Calculated properties

1. Pb$_3$Se$_4$ (C2/m): r2SCAN ⟨d⟩ from the Pb site to its 6 NNs 2.987 angstrom